First-principles data

A Mo substitutional on Se (Mo_Se) in beta-indium monoselenide (on 1 of 16 sublattice sites) was studied in HSE06 (remark: doubtful: it includes the strain energy of another functional's geometry), where its substitutional energy equals 5.68 eV.
Within optB88-vdW, Hf₄Zn₅GaAl₆ (Cm) (near pair) (remark: doubtful: the average over energy may be far from the value at the Fermi level itself, and can even change the other way) is found to have a density of states N(E) averaged over approximately E_F ± 0.4 eV of 0.273 states/eV per atom.
An atomically thin sheet of Mg₂Ga₂S₅ (P3̄m1) (2 layers thick) was studied in rVV10, where its effective mass of electrons equals 0.18 mₑ.
BaCuSeF (P4/nmm) was studied in vdW-DF2 (remark: doubtful: it includes the strain energy of another functional's geometry), where its enthalpy of formation equals -2.16 eV/atom.
Within BEEF-vdW, a neutral Hf vacancy (site 1 of 3) in Hf5Ru4Zn (P4/mmm) (40-atom cell) is found to have a density of states N(E) averaged over approximately E_F ± 0.4 eV of 0.367 states/eV per atom.
MgCd4Se5 (Cm) was studied in r2SCAN+D4, where its hole effective mass m_h* harmonically averaged over directions equals 0.344 mₑ.
A film, in (110) orientation, of cerium dicarbide (around 10 angstroms thick, outermost cerium swapped out for calcium) was studied in HSE06 (remark: doubtful), where its work function Φ equals 2.95 eV.
Within rVV10, an atomically thin sheet of vanadium diselenide (P6₃/mmc) (4 layers thick) is found to have a density of states N(E) averaged over approximately E_F ± 0.2 eV of 0.441 states/eV per atom, a spin polarisation of the electronic states near the Fermi level of -28.00 % and a max. atomic spin moment m_s of 0.949 μB.
the neptunium dodecaboride (001) surface (Fm3̄m) (film 11.1 angstroms in thickness) was studied in r2SCAN, where its magnetic moment equals 0.29 μ_B/atom.
the Ti₄TaCo₅ (101) surface (P4/mmm) (film 11.4 angstroms in thickness) was studied in BEEF-vdW (remark: doubtful: it includes the strain energy of another functional's geometry), where its surface formation energy equals 2.54 J/m^2.
Within PBEsol, a neutral Cs vacancy defect (v_Cs) in cesium hexachloroantimonate (R3̄) (32-atom supercell) is found to have a cell spin magnetic moment of 0.998 μB and a max. atomic spin moment m_s of 0.044 μB.
Within HSE06, a film, in (100) orientation, of Ta₆Nb (~10 Å thick ({210} of the parent cubic lattice)) is found to have a work function Φ of 4.17 eV.
Within PBEsol, a neutral Ru-on-Co antisite defect (Ru_Co) in CrRu₂Co (P4/mmm) (32-atom supercell) (remark: doubtful) is found to have a cell spin magnetic moment of 0.348 μB.
Within r2SCAN+SOC, a neutral Ti vacancy defect (v_Ti) in Zr₂TiNbN₄ (P4mm) (32-site supercell, all Δμ = 0 relative to the elemental phases) (remark: doubtful) is found to have a formation enthalpy of 2.32 eV.
A Mo substitutional on Sc (Mo_Sc) (15-fold site) in Sc₅Si₃ (P6₃/mcm) (on 1 of 20 sublattice sites) was studied in r2SCAN+SOC, where its density of states N(E) averaged over approximately E_F ± 0.4 eV equals 0.604 states/eV per atom.
K4Ag2Au2Se3S (Imm2) was studied in MACE-MPA-0 (machine-learned potential), where its bulk modulus B_0 equals 32 GPa.
Within MACE-MPA-0 (machine-learned potential), an Ag substitutional on Au (Ag_Au) in Rh₃AuZn₄ (Pmmm) (on 1 of 4 sublattice sites) is found to have a substitutional energy of 0.30 eV.
A neutral Ge-on-P antisite defect (Ge_P) in BaGeP₂ (I4̄2d) (32-site supercell, all Δμ = 0 relative to the elemental phases) was studied in SevenNet-0 (machine-learned potential), where its formation enthalpy equals 0.76 eV.
The neutral He interstitial (Heᵢ) in CaBi₂O₆ (P3̄1m) (27-site supercell, all Δμ = 0 relative to the elemental phases) was studied in LAK (remark: doubtful: it includes the strain energy of another functional's geometry), where its formation enthalpy equals 0.71 eV.
Within r2SCAN, Mo substituting for Cd in Cd2GeAs4 (Pnma) (1 in 8) is found to have a cell spin magnetic moment of 2 μB and a max. atomic spin moment m_s of 1.471 μB.
The neutral Li interstitial (Liᵢ) in orthorhombic lanthanum ytterbium oxide (Pnma) (40-site supercell, all Δμ = 0 relative to the elemental phases) was studied in r2SCAN (remark: doubtful: it includes the strain energy of another functional's geometry), where its formation enthalpy equals 2.81 eV.
A Co substitutional on Ni (Co_Ni) in Hf₂TiNi₄Si₄ (Immm) (on 1 of 12 sublattice sites) was studied in r2SCAN, where its density of states N(E) averaged over approximately E_F ± 0.4 eV equals 0.393 states/eV per atom.
Within LDA, MnAlSi (Pnma) (remark: doubtful: it includes the strain energy of another functional's geometry) is found to have an enthalpy of formation of -0.40 eV/atom.
Within TM, the ZrAuIn (112̄0) surface (P6₃mc) (film 11.4 angstroms in thickness) is found to have a density of states N(E) averaged over approximately E_F ± 0.2 eV of 0.857 states/eV per atom.
Within r2SCAN, the RbCaCO₃F (112̄0) surface (P6̄m2) (film 12.8 angstroms in thickness) is found to have a calculated E_g (direct) of 4.633 eV.
the ordered PbS₀.₈Te₀.₂ (001) surface (Immm) (film 10.6 angstroms in thickness) was studied in r2SCAN, where its electron affinity (EA) equals 4.40 eV.
the ZrAg₂In (110) surface (Fm3̄m) (film 4.7 angstroms in thickness) was studied in r2SCAN+SOC, where its calculated bandgap energy equals 0.00 eV.
Within r2SCAN, Hf4Ir4Co4Zn3In (P-43m) (remark: doubtful: it includes the strain energy of another functional's geometry) is found to have an enthalpy of formation of -0.56 eV/atom.
the fergusonite lutetium niobate (110) surface (C2/c) (film 4.7 angstroms in thickness) was studied in HSE06, where its electron affinity (EA) equals 1.87 eV.
A Ge substitutional on Sb (Ge_Sb) in Ca₂MnSbO₆ (C2/m) (on 1 of 4 sublattice sites) was studied in r2SCAN (remark: not the ground state), where its length of lattice vector a equals 9.384 Å, its b lattice parameter equals 5.428 Å, its unit cell dimension c equals 5.450 Å, its average distance from the impurity site to the 6 nearest atoms equals 1.919 Å and its volume change per atom equals -4.046 %.
the La₂PTe (112̄0) surface (R3m) (film 8.5 angstroms in thickness) was studied in r2SCAN+SOC, where its calculated bandgap energy equals 0.00 eV.
A Se substitutional on Br (Se_Br) (site 2 of 2) in Cs₅HBr₄ (Fmmm) (on 1 of 12 sublattice sites) was studied in DD-r2SCANH (remark: doubtful), where its cell spin magnetic moment equals 1 μB.